With DFT-PBEsol, we obtain for a neutral Sn vacancy defect in monoclinic SnZnSc2N4 (space group Pm, monoclinic) (32-atom simulation cell) a computed E_LUMO − E_HOMO of 0.000 eV.
Calculations on Y-site Sn in monoclinic Y2Si2O7 (space group P21/m, monoclinic) (1 out of 8) with DSH yield a computed E_LUMO − E_HOMO of 2.871 eV, a total magnetization of the cell of 1 μ_B and a maximum local spin moment of 0.229 μ_B.
With rVV10, we obtain for Cl substituting for Se (site 2 of 4) in InGaSe2 (space group P-6m2) (1 in 24) a computed E_LUMO − E_HOMO of 0.000 eV.
With HSE06+D3(BJ), we obtain for rhombohedral Sb4Se3 (space group R-3m, rhombohedral) a computed E_LUMO − E_HOMO of 0.000 eV.